DFT (PBEsol) gives trigonal AlYMgGe2 (P3m1, #156) a density of states N(E) averaged over approximately E_F ± 0.4 eV of 0.173 states/eV per atom.
DFT (r2SCAN) gives tetragonal Al5CuRu4 (P4/m, #83) a mean atomic volume of 13.2 Å³/atom.
DFT (r2SCAN) gives a neutral F_i center in rhombohedral AgScNa2F6 (R3, #146) (pure-element reservoirs, 30-atom supercell) a ΔE_f of -1.01 eV.
hybrid DFT (HSE06) predicts that S substituting for O (site 1 of 3) in WO3 (Pbcm) (1 in 24) has a calculated width of the largest electronic gap close to E_F of 1.720 eV and a calculated highest occupied to lowest unoccupied eigenvalue gap of 1.720 eV. When undoped WO3 (P21/c) is measured, the band gap is 2.7 eV (indirect).
r2SCAN+rVV10 gives triclinic HgCdC4N4Se4 (P1, #1) a calculated width of the largest electronic gap close to E_F of 2.569 eV and a calculated highest occupied to lowest unoccupied eigenvalue gap of 2.569 eV.
rVV10 predicts that tetragonal PtCo2Ti (P4/mmm, #123) (remark: doubtful: it includes the strain energy of another functional's geometry) has a formation energy per atom of -0.48 eV per atom.
DFT (r2SCAN) gives the (11-20) surface of Ge4C (R-3m) (3.7 Å film) a surface energy per unit area of 0.64 J m⁻².
DFT (r2SCAN) gives tetragonal ReKCl4F2 (I4/mmm, #139) a theoretical density of 2.526 g/cm^3, a mean nearest-neighbour distance of 2.189 angstrom, an a-axis lattice constant of 7.726 angstrom, a unit cell dimension c of 8.922 angstrom, a ⟨d_NN⟩ for F of 1.908 angstrom and a ⟨d_NN⟩ for Cl of 2.309 angstrom.
rVV10 gives Ag6Cu3Al2Sn4 (C2/m) a formation energy per atom of 0.11 eV per atom.
HISS gives the (101) surface plane of tetragonal Fe8N (I4/mmm, #139) (d_slab = 8.3 Å) (remark: doubtful: this k-mesh is coarse for a metal) an E_vac − E_F of 4.48 eV.
MVS gives the (100) surface of Ta5Mo (C2/m) (19.6 Å film) an E_vac − E_F of 3.69 eV.
hybrid DFT (HSE06) gives the (110) surface of Ta2Ni3 (P4/nmm) (4.4 Å film) an E_vac − E_F of 4.52 eV.
HISS gives the (11-20) surface of Sc2N (P63mc) (6.4 Å film) an E_vac − E_F of 3.15 eV.
hybrid DFT (HSE06) predicts that the (010) surface plane of orthorhombic InMoO4 (Cmmm, #65) (d_slab = 10.2 Å) (remark: doubtful: it includes the strain energy of another functional's geometry) has a surface energy per unit area of 0.85 J m⁻².
AM05 gives a Se_F center in orthorhombic RbH2OF (Pnma, #62) (site fraction 1/8) a cell spin magnetic moment of 1 μB and a maximum atom-resolved spin moment of 0.510 μB.
hybrid DFT (HSE06) predicts that the (10-10) surface plane of hexagonal Co3Y2Ge (P6_3/mmc, #194) (d_slab = 4.5 Å) (remark: doubtful: it includes the strain energy of another functional's geometry) has a surface energy per unit area of 0.30 J m⁻².
LAK predicts that orthorhombic Sr2Ba2SeTe3 (Cmmm, #65) has a mean atomic volume of 40.5 Å³/atom.
DFT (r2SCAN) predicts that a S_Te center (4-fold site) in hexagonal InK6Te4Cl (P6_3mc, #186) (site fraction 1/16) has an a-axis lattice constant of 11.38 angstrom, a unit cell dimension c of 7.998 angstrom, a mean nearest-neighbor distance d_NN of the dopant site of 2.467 angstrom and a per-atom volume change ΔV/V_0 of -1.045 %.
PET-MAD-S 1.6 (machine-learned potential) predicts that a neutral V_Ga center (10-fold site) in rhombohedral Ga5Mg6N (R-3c, #167) (pure-element reservoirs, 24-atom supercell) has a ΔE_f of 0.77 eV.
r2SCAN+D3(BJ) predicts that an I_Se center (next to 3 Ti) in trigonal Sn2TiS2Se4 (P-3m1, #164) (site fraction 1/16) has an a-axis lattice constant of 3.701 angstrom, a unit cell dimension c of 18.39 angstrom, an avg. dopant–NN distance (3 neighbors) of 2.872 angstrom and a per-atom volume change ΔV/V_0 of 1.612 %.
MACE-MPA-0+D3(BJ) (machine-learned potential) gives BaTa2As2O11 (R-3m) a Hill-averaged shear modulus G_H of 43.73 GPa, an E_Hill of 110.5 GPa, an elastic stiffness coefficient c11 of 174.4 GPa, an elastic stiffness coefficient c12 of 75.98 GPa, an elastic stiffness coefficient c13 of 40.94 GPa and an elastic stiffness coefficient c33 of 90.48 GPa.
DFT (PBEsol) predicts that a neutral Sn-on-Au antisite in Na2AuSn3 (P63/mmc) (24-atom cell, from the pure elements) has a ΔE_f of 0.99 eV.
DFT (PBEsol) gives a neutral V_Mn center in tetragonal Rh5Mn (P4/mmm, #123) (48 atoms per supercell) a density of states N(E) averaged over approximately E_F ± 0.4 eV of 1.206 states/eV per atom, a spin polarization near E_F of 1.82 %, a cell spin magnetic moment of 2.602 μB and a maximum atom-resolved spin moment of 2.679 μB.
DFT (r2SCAN) predicts that a neutral Ga_Co center in tetragonal GaCoZr4 (P4/mcc, #124) (pure-element reservoirs, 24-atom supercell) has a ΔE_f of -0.84 eV.
hybrid DFT (HSE06) predicts that the (010) surface of KMnCl3 (P21/m) (7.8 Å film) (remark: not the ground state) has a calculated band gap E_g of 5.26 eV.
DFT (PBEsol) predicts that a neutral H_i center in tetragonal IrNaK2Cl6 (I4/m, #87) (30 atoms per supercell) (remark: doubtful: two programs disagree under PBEsol) has a maximum atom-resolved spin moment of 0.522 μB.
DFT (r2SCAN) gives Pb substituting for Na (site 2 of 2) in Na2BiInSe4 (P2/m) (12.5% Pb) a calculated width of the largest electronic gap close to E_F of 0.864 eV and a calculated highest occupied to lowest unoccupied eigenvalue gap of 0.000 eV.
rev-vdW-DF2 gives orthorhombic AlIrRuMo5 (Pmm2, #25) a density of states N(E) averaged over approximately E_F ± 0.4 eV of 0.626 states/eV per atom.
hybrid DFT (HSE06) gives the (11-20) surface plane of hexagonal Ca3SeC3 (P-6m2, #187) (d_slab = 10.1 Å) a surface energy per unit area of 0.89 J m⁻².
PET-MAD-S 1.6 (machine-learned potential) predicts that monoclinic Ga6S6TeSe2 (C2/m, #12) (remark: doubtful: it includes the strain energy of another functional's geometry) has a formation energy per atom of -0.57 eV per atom.
DFT (PBEsol) predicts that a Tc_Re center in monoclinic ReBa2LiN4 (P2_1/m, #11) (site fraction 1/4) (remark: doubtful: two programs disagree under PBEsol) has a substitution energy E_sub of 0.76 eV.
LDA (VWN) predicts that the (001) surface plane of orthorhombic Sn2Au2CuAg (Immm, #71) (d_slab = 20.3 Å) (remark: doubtful: it includes the strain energy of another functional's geometry) has a surface energy per unit area of 0.96 J m⁻².